| Formula | Symmetry | System | Theory | Remark | Result | experimental value |
|---|---|---|---|---|---|---|
| Ru1 Ta2(001) slab | I4/mmm, #139 | 19.3 Å slab | DFT-r2SCAN | - | work function 4.29 eV | - |
| ordered Sr₀.₅Ca₁.₅SnO₄ | Amm2, #38 | - | DFT-PBEsol | - | energy of formation -2.46 eV per atom | - |
| As1 Cs1 O8 P1 Ta1 | Cm, #8 | - | DFT-HSE06 | - | mean distance from P to its 4 nearest neighbours 1.534 Å; mean distance from As to its 4 nearest neighbours 1.681 Å | - |
| ordered LaPtSi₀.₅Ge₁.₅ | Amm2, #38 | - | PET-OMat-S (machine-learned potential) | - | bulk modulus 97 GPa | - |
| Co2 Hf2 Si3 Zr1 | Cmcm, #63 | neutral Vac_Si center (next to 2 Co, 4 Hf and 3 Zr), calculated in a cell of 48 atoms | SG4 | - | density of states within about 0.4 eV of the Fermi level 0.757 states/eV per atom | - |
| ordered Mg₀.₂₅Cd₀.₇₅Te | P4̄3m, #215 | - | MACE-MPA-0+D3(BJ) (machine-learned potential) | - | longitudinal speed of sound in a polycrystal 3.180 km/s; transverse speed of sound in a polycrystal 1.438 km/s; elastic Debye temperature 148.1 K | - |
| In2 Mg1 Sr3 | P4/mmm, #123 | - | N12 | doubtful | density of states within about 0.2 eV of the Fermi level 0.713 states/eV per atom | - |
| ordered In₀.₂₅Al₀.₇₅P₀.₅As₀.₅ | P1, #1 | neutral Vac_Al center (site 1 of 3), 32-site supercell, all Δμ = 0 relative to the elemental phases | SevenNet-l3i5 (machine-learned potential) | doubtful | defect formation energy 2.65 eV | - |
| Ce1 Ga1 O3(001) slab | Pnma, #62 | 8.1 Å slab | DFT-PBEsol | - | net moment 0.10 μB per atom | - |
| C2 Fe1 Sc2 | C2/m, #12 | - | PBEsol+DMFT | - | theoretical band gap 0.00 eV | - |
| Ba2 O2 S2 Si1 | P2₁/m, #11 | - | MACE-MPA-0+D3(BJ) (machine-learned potential) | - | shear modulus (Hill average) 20.98 GPa; Young's modulus (Hill average) 54.21 GPa; Poisson's ratio (Hill average) 0.292; longitudinal speed of sound in a polycrystal 4.074 km/s; transverse speed of sound in a polycrystal 2.208 km/s; elastic Debye temperature 261.8 K | - |
| S2 Se1 Zn3 | P2₁, #4 | Al_Zn center (site 2 of 3), substituted fraction x = 1/12 | DFT-r2SCAN | - | lattice constant a 3.947 Å; lattice constant b 6.321 Å; lattice constant c 10.21 Å; mean distance from the doped site to its 4 nearest neighbours 2.349 Å; change in volume per atom 1.158 % | - |
| 4H-SiC | - | Ge_Si center (site 2 of 2), substituted fraction x = 1/16 | DFT (LDA) | - | theoretical widest gap near the Fermi level 2.149 eV; theoretical gap between filled and empty levels 2.149 eV | undoped SiC (4H, P63mc): band gap = 3.26 eV (below 5 K) |
| As1 Na1 Rb2 | P6₃/mmc, #194 | Te_As center, substituted fraction x = 1/8 | mBEEF | doubtful | net spin moment of the cell 0.250 μB; largest spin moment on one atom 0.011 μB | - |
| Rb2 Sb2 Sn1 | C2/c, #15 | - | DFT-HSE06 | - | lattice constant a 10.86 Å; lattice constant b 14.95 Å; lattice constant c 7.523 Å | - |
| Ge1 Hf3 Si1 Ta1 | Aem2, #39 | - | BLYP | doubtful: it includes the strain energy of another functional's geometry | energy of formation -0.44 eV per atom | - |
| kagome KV₃Sb₅ | - | - | DFT-r2SCAN | - | lattice constant a 5.452 Å; lattice constant c 9.232 Å | - |
| Ag1 Ba1 Ga1 Ge2(100) slab | I4̄m2, #119 | 6.9 Å slab | optB86b-vdW | - | density of states within about 0.2 eV of the Fermi level 0.447 states/eV per atom | - |
| Al3 Au2 Hf2 Ir1 Zr1 | Amm2, #38 | Na_Zr center, substituted fraction x = 1/4 | HISS | - | density of states within about 0.4 eV of the Fermi level 0.374 states/eV per atom | - |
| Ru2 Si2 Yb1 | I4/mmm, #139 | - | BEEF-vdW | - | density of states within about 0.2 eV of the Fermi level 0.348 states/eV per atom | - |
| MnVB6 | Cm | - | DFT-PBEsol | - | energy of formation -0.41 eV per atom | - |
| MgAlB4 | P6/mmm | In substituting for Mg, 1 in 4 | DFT-HSE06 | doubtful: it includes the strain energy of another functional's geometry | substitution energy 2.51 eV | - |
| hexagonal YGaO₃ | P6₃cm, #185 | Cu_Ga center, substituted fraction x = 1/6 | DFT-r2SCAN | - | substitution energy 4.03 eV | - |
| Ni1 Pt5 | P6̄2m, #189 | - | PBEsol+DMFT | - | largest lasting moment of a d shell in the paramagnet 0.475 μB; largest instantaneous moment of a d shell 1.062 μB; mass enhancement of the quasiparticles 1.282 | - |